Computed values

| compound | space group | system | functional | remark | result |
|---|---|---|---|---|---|
| hexagonal La₂O₃(0001) hydroxylated to 10.0 OH/nm² | - | reaction O-H* + AlMe2Cl → O-AlMeCl* + CH4 (first ligand exchange), lateral cell area of 1.20 nm² | r2SCAN+rVV10 | - | new Al-O bond length in the product 1.75 Å |
| one He atom on free-standing monolayer h-BN with a four-atom hole (one N and its three neighbours) whose 6 rim atoms are replaced by O | - | at the saddle point for passage through the sheet | r2SCAN+rVV10 | - | strain energy of the sheet 0.00 eV; total m_spin 0.00 μ_B |
| adsorbate-free amorphous Al₂O₃ | - | reaction AlCl3(PMe3)* + 3 H* (on O) → Al vacancy holding 3 H + AlCl3(PMe3)(g) at a top Al atom (originally bonded to 3 O), A = 1.11 nm² per surface cell | rev-vdW-DF2//r2SCAN+rVV10 | not checked against measurements; a state may be metastable; one patch of a glass that a learned potential made | energy cost of releasing the etch product from the surface into the gas phase 2.13 eV |
| one Pt atom on suspended single-layer 1T-PtSe₂ with a closest-spaced pair of V_Se, one per face | - | TS for passing through the sheet | r2SCAN+rVV10 | the spin state depends on the k-mesh | m_Hirshfeld(Pt) 0.00 μ_B; N↑ − N↓ 0 μ_B |
| Ru | P6₃/mmc, #194 | Zr replacing Ru at the 1/3⟨11-20⟩(0001) edge dislocation, b = 1/3⟨11-20⟩, ξ ∥ ⟨1-100⟩, gliding on (0001), periodic images of the defect 9.3 Å apart along the line | DFT (PBEsol) | - | Zr nearest-neighbour distance in bulk 2.69 Å; Löwdin charge of Zr in the bulk 0.03 e |
| the reaction MoO(OH)* + H* → MoO* + H2O* on Mo(110) | - | - | rev-vdW-DF2 | the saddle is only one stage's, and another may be higher; DFT didn't follow the whole path | dTS(Mo-O), breaking bond 3.47 Å; length of the forming O-H bond in the transition state 0.99 Å; magnitude of the imaginary vibrational wavenumber at the saddle point, slab kept rigid 168 cm^-1; Q_ads^TS (Bader, net) -0.99 e; zero-point energy contribution to the forward activation barrier 0.07 eV |
| cubic AlP | - | point defect Siᵢ, 1E20 defects/cc, defect charge +2, free-carrier scattering off | HSE06 (partly with r2SCAN force constants) + T-matrix and Boltzmann transport | the same calculation in r2SCAN missed its lab check on dopants that give free carriers; the defect's scattering is probably a little low; rough, as an atom is too loosely held to be harmonic | lattice thermal conductivity at room temperature with a boundary scattering length of 20 nm 10.1 W/mK; lattice thermal conductivity at room temperature with a boundary scattering length of 100 nm 19.1 W/mK; lattice thermal conductivity at room temperature with a boundary scattering length of 1000 nm 28.7 W/mK |
| LaPt5 | P6/mmm | r2SCAN structure | DFT (PBEsol) | - | ρ₀λ product along a (constant mean free path approximation) 13.9 ×10⁻¹⁶ Ω m²; c-axis ρ₀λ figure of merit in the constant-mean-free-path approximation 7.11 ×10⁻¹⁶ Ω m²; ρ0λ from the directionally averaged conductivity in the constant-mean-free-path approximation 10.5 ×10⁻¹⁶ Ω m² |
| amorphous In-Ga-Zn-O (In:Ga:Zn = 5:1:3) | - | O atom (bonded to 1 In, 1 Ga and 1 Zn; 3.12 Å from the defect) at interstitial H (charge -1; as a hydroxyl; nearest metals Zn at 2.3 Å, Zn at 2.6 Å, Zn at 2.6 Å, In at 2.7 Å and Ga at 3.0 Å) | DFT (r2SCAN) | such values missed their lab check; a learned potential made the glass; it may ionize in a larger cell; metals trap two of the electrons, and in HSE06 such forms are almost never as stable as charge +1 | ¹⁷O quadrupole coupling C_Q (eQV_zz/h) 4.05 MHz; EFG tensor asymmetry 0.70 |
| diamond cubic Si | Fd3̄m, #227 | point defect Zn_Si, charge 0, spin 1, about C3v symmetry, nucleus: Si with 1 Zn at 2.34 Å and 3 Si at 2.34 Å, 2.34 Å from the atom with the most spin | r2SCAN on HSE06 geometries | the ground state is unsure; sensitive to the k-mesh; rough, as it's sensitive to the k-mesh; the isotropic part lacks core polarization | ²⁹Si Fermi contact term 6.71 MHz; b(²⁹Si) (A∥ = a + 2b) 0.77 MHz |
| amorphous InGaZnO4 of low density (4.75 g/cm³) | - | O atom (bonded to 1 In, 1 Ga and 1 Zn; 3.92 Å from the defect) at interstitial H (charge +1; as a hydroxyl; nearest metals Zn at 2.5 Å, In at 2.6 Å, Zn at 2.6 Å, In at 2.8 Å and In at 3.0 Å) | HSE06 on r2SCAN geometries | such values missed their lab check; a learned potential made the glass | ¹⁷O quadrupole coupling C_Q (eQV_zz/h) 3.90 MHz |
| EtOH adsorbed on bare bixbyite In2O3(111) | - | undissociated, 0.56 molecules/nm² | r2SCAN+rVV10 | - | E_def(surface) 0.09 eV; deformation energy of the adsorbate 0.06 eV; interaction energy between the deformed adsorbate and the deformed surface -1.39 eV; dispersion component of the adsorption energy from the nonlocal correlation functional -0.26 eV |
| clean Si(001)-2×1, with its top layer of P | - | neutral Sn atom on Si's site, 2.36 nm² cell | r2SCAN+rVV10 | includes a rearrangement of the surface; its k-points omit Γ, so the gap may be too wide | highest occupied level of the slab (with Sn in the third atomic layer (under a dimer row), relative to vacuum) -5.81 eV; lowest unoccupied level of the slab (with Sn in the third atomic layer (under a dimer row), relative to vacuum) -4.64 eV |
| aqueous conversion of [Ni(NH3)2(OH)(H2O)3]⁺ (octahedral, triplet) to [Ni(NH3)2(OH)(H2O)]⁺ (square planar, singlet) | - | mass-balanced with liquid-phase water | r2SCAN-D4/SMD//B3LYP-D4 with no outer waters | not checked against measurements | standard free energy change ΔG° at 25 °C 40.8 kJ/mol |
| GaAs (space group F-43m) doped with 8.1×10²⁰ cm⁻³ Te occupying 3.7% of the As sublattice | - | periodically repeated neutral dopants, lattice constants fixed at the undoped r2SCAN values, no SOC | DFT (r2SCAN) | not checked against measurements; the sampled k-points may miss some valleys | penetration of the Fermi level into the conduction band 0.746 eV |
| gas-phase dissociative ionization e⁻ + B(iPr)Cl2 → B(iPr)Cl⁺ + Cl + 2 e⁻ | - | - | B2GP-PLYP-D3(BJ)//ωB97X-D3(BJ) | not checked against measurements | thermodynamic energy threshold E_thr at 0 K 11.57 eV |